Simulation summary

[DFT (PBEsol)] AlCoMnSi in F-43m, Ge_Si defect, 1 in 8 (remark: doubtful): electronic DOS in a window of about ±0.4 eV centered on the Fermi energy = 0.690 states/eV per atom
[r2SCAN+rVV10] HfN4Ti7 in Amm2: electronic DOS in a window of about ±0.4 eV centered on the Fermi energy = 0.458 states/eV per atom
[r2SCAN+D3(BJ)] SSe3TaW in P3m1: electronic DOS in a window of about ±0.4 eV centered on the Fermi energy = 0.332 states/eV per atom
[DFT (PBE)] NbTa7 in Im-3m, Sc_Ta defect (next to 8 Ta), 1 in 28: electronic DOS in a window of about ±0.4 eV centered on the Fermi energy = 1.339 states/eV per atom